DFT results

Compound & Space group & Case & Theory & Remark & Electron affinity [eV] \\
\hline
half-Heusler YPdSb & - & (100) surface plane, YSb-terminated, with Pd beneath, from the bulk band edges & hybrid DFT (HSE06) & - & 2.96 \\
La3SnO6 & R-3 & (0001) surface, ending in half a plane of Sn over 3 O, from the bulk band edges & DFT (r2SCAN) & - & 1.40 \\
trigonal CaIr$_2$P$_2$ & P3$_2$21 & (10-11) surface plane, P-terminated, with Ir beneath, from the bulk band edges & DFT (r2SCAN) & - & 4.20 \\
monoclinic NaCa$_2$IO$_6$ & P2$_1$/c & (010) surface plane, O-terminated, with O beneath, from the bulk band edges & hybrid DFT (HSE06) & - & 3.01 \\
orthorhombic Cd$_3$TeSe$_2$ & Fdd2 & (100) surface plane, Cd-terminated, with CdTeSe$_2$ beneath, from the bulk band edges & r2SCAN+rVV10 & - & 4.80 \\
tetragonal CsSH & I4/m & (101) surface plane, Cs-terminated, with CsS$_2$H beneath, from the bulk band edges & hybrid DFT (HSE06) & - & 0.71 \\
Ba$_2$GdNbO$_6$ double perovskite & I4/m & (001) surface plane, GdNbO$_4$-terminated, with O beneath, from the bulk band edges & hybrid DFT (HSE06) & - & 1.53 \\
monoclinic PbZrO$_3$ & Cm & (010) surface plane, Pb$_2$O$_2$-terminated, with O beneath, from the bulk band edges & hybrid DFT (HSE06) & - & 2.10 \\
monoclinic ordered FeSe$_{1.5}$S$_{0.5}$ & Pm & (100) surface plane, Se-terminated, with Fe beneath, from the bulk band edges & hybrid DFT (HSE06) & - & 4.25 \\
hexagonal CsPb(CO$_3$)F & P-6m2 & (10-11) surface plane, F-terminated, with Pb beneath, from the bulk band edges & hybrid DFT (HSE06) & - & 2.25 \\
NiRe2O8 & C2/m & (110) surface, ending in half a plane of O over half a plane of O and Re, from the bulk band edges & r2SCAN+U+rVV10 & - & 5.30 \\
triclinic CuWO$_4$ & P-1 & (221) surface plane, terminated by 2 O, with CuO beneath, from the bulk band edges & DFT (r2SCAN) & - & 5.89 \\
hexagonal BaReH$_9$ & P6$_3$/mmc & (10-12) surface plane, H-terminated, with 2 H and 2 H beneath, from the bulk band edges & DFT (r2SCAN) & - & 2.61 \\
monoclinic K$_3$FeO$_3$ & C2/m & (11-1) surface plane, K-terminated, with K$_2$O beneath, from the bulk band edges & hybrid DFT (HSE06) & - & -0.26 \\
orthorhombic AgF$_2$ & - & (001) surface plane, F-terminated, with Ag beneath, from the bulk band edges & DFT (r2SCAN) & - & 6.72 \\
orthorhombic AgInSeS & I2$_1$2$_1$2$_1$ & (110) surface plane, S-terminated, with AgIn beneath, from the bulk band edges & r2SCAN+rVV10 & - & 5.19 \\
KPrF4 & Pnma & (001) surface, ending in K over F, from the bulk band edges & DFT (r2SCAN) & 4f levels left out & -0.96 \\
cubic NiHfF$_6$ & Fm-3m & (210) surface plane, terminated by F (out of NiHfF$_4$), with half a plane of F, NiHfF$_3$ (out of NiHfF$_4$) and 2 F beneath, from the bulk band edges & hybrid DFT (HSE06) & - & 3.32 \\
monoclinic Li$_3$Ba$_2$TaN$_4$ & C2/c & (001) surface plane, Li-terminated, with BaN beneath, from the bulk band edges & DFT (r2SCAN) & - & 0.20 \\
tetragonal SrS$_3$ & P-42$_1$m & (001) surface plane, terminated by 2 S, with S beneath, from the bulk band edges & hybrid DFT (HSE06) & - & 4.07 \\
rhombohedral SmCuO$_2$ & R-3m & (01-15) surface plane, terminated by half a plane of Cu, with SmO$_2$ beneath, from the bulk band edges & hybrid DFT (HSE06) & 4f levels left out & 1.34 \\
Zr3Pd4Bi2Sb2 & I-42m & (100) surface, ending in 2 Pd over Zr3Bi2Sb2, from the bulk band edges & hybrid DFT (HSE06) & - & 3.58 \\
orthorhombic CaAlO(BO$_3$) & Ccc2 & (110) surface plane, Ca-terminated, with O and B beneath, from the bulk band edges & DFT (r2SCAN) & - & 0.42 \\
rhombohedral BaGeF$_6$ & R-3m & (01-12) surface plane, F-terminated, with 2 F beneath, from the bulk band edges & DFT (r2SCAN) & - & 2.33 \\
monoclinic AgV$_3$O$_8$ & P2$_1$/m & (100) surface plane, O-terminated, with O and VO beneath, from the bulk band edges & DFT (r2SCAN) & - & 6.15 \\
orthorhombic Ba$_3$Sb$_4$ & Fdd2 & (130) surface plane, terminated by 0.5 Ba (out of 3 Ba), with half a plane of Sb, half a plane of Sb and Sb beneath, from the bulk band edges & hybrid DFT (HSE06) & - & 3.01 \\
HgCd2Te2Se & Cmc21 & (100) surface, ending in HgSe over Cd, from the bulk band edges & hybrid DFT (HSE06) & - & 4.72 \\
rhombohedral Sc$_7$Cl$_{12}$ & R3 & (11-20) surface plane, Cl-terminated, with Cl and Cl beneath, from the bulk band edges & DFT (r2SCAN) & - & 3.75 \\
orthorhombic Y$_4$GeO$_8$ & Pnma & (110) surface plane, YO-terminated, with O beneath, from the bulk band edges & DFT (r2SCAN) & - & 0.52 \\
K2Na(NH2)3 & P42/m & (112) surface, ending in 2 H (out of NH4) over half a plane of K, NH2 (out of NH4) and N, from the bulk band edges & DFT (r2SCAN) & - & 1.14 \\
orthorhombic AgNb$_3$O$_8$ & Ibam & (110) surface plane, terminated by 3 O, with Ag$_2$Nb$_2$ beneath, from the bulk band edges & hybrid DFT (HSE06) & - & 3.81 \\
scheelite-type LiScF$_4$ & - & (101) surface plane, F-terminated, with Li beneath, from the bulk band edges & hybrid DFT (HSE06) & - & 1.96 \\